Calculated properties

lithium strontium calcium fluoride Li2SrCaF6 (R3) by HSE06 -> net spin moment 0.00 Bohr magnetons per atom
Ra2ScNbO6 (I4/mmm) by r²SCAN -> net spin moment 0.00 Bohr magnetons per atom
strontium tin nitride SrSn2N2 (P-3m1) by r²SCAN -> net spin moment 0.00 Bohr magnetons per atom
NaFeGe (P4/nmm) by r²SCAN -> net spin moment 0.00 Bohr magnetons per atom
TaI4Br (Cc) by r²SCAN+D4 -> net spin moment 0.00 Bohr magnetons per atom
γ-FeO2H (Cmc21) by PBE -> net spin moment 0.00 Bohr magnetons per atom
beryllium aluminum boride Be5Al3B4 (I-42m) by PBE -> net spin moment 0.00 Bohr magnetons per atom
chalcopyrite CaGeN2 by r²SCANh -> net spin moment 0.00 Bohr magnetons per atom
intermetallic GdPt2Be (Pnma) by r²SCAN (remark: the magnetic order is undecided) -> net spin moment 1.80 Bohr magnetons per atom
iron tantalum sulfide FeTa3S6 (P6322) by r²SCAN (remark: the magnetic order is undecided) -> net spin moment 0.34 Bohr magnetons per atom
Rb2MgCdH6 (Fm-3m) by r²SCAN -> net spin moment 0.00 Bohr magnetons per atom
sodium lanthanum titanium oxide NaLaTi2O6 (R32) by r²SCAN+rVV10 -> net spin moment 0.00 Bohr magnetons per atom
calcium platinum silicide Ca2PtSi (Cmcm) by PBE -> net spin moment 0.00 Bohr magnetons per atom
BiAgOS (Pmn21) by HSE06 -> net spin moment 0.00 Bohr magnetons per atom
francium iron tin oxide FrFeSn2O6 (P2/m) by r²SCAN+U -> net spin moment 0.00 Bohr magnetons per atom
Ba4KSb3O (I4/mcm) by r²SCAN+rVV10 -> net spin moment 0.00 Bohr magnetons per atom
cesium cadmium bromide Cs2CdBr4 (P21/m) by r²SCAN+rVV10 -> net spin moment 0.00 Bohr magnetons per atom
potassium copper fluoride KCuF4 (I4/mcm) by HSE06 -> net spin moment 0.00 Bohr magnetons per atom
HgCdO2 (R-3m) by PBEsol -> net spin moment 0.00 Bohr magnetons per atom
LiAlS2 (R-3m) by r²SCAN+rVV10 -> net spin moment 0.00 Bohr magnetons per atom
TaTlKrCl6 (F-43m) by r²SCAN+rVV10 -> net spin moment 0.00 Bohr magnetons per atom
Mg3PoSe2 (Cmc21) by r²SCAN+rVV10 -> net spin moment 0.00 Bohr magnetons per atom
lithium nickel fluoride LiNi2F6 (P312) by r²SCAN+U -> net spin moment 0.56 Bohr magnetons per atom
Co2GeO4 (Fd-3m) by PBE -> net spin moment 0.86 Bohr magnetons per atom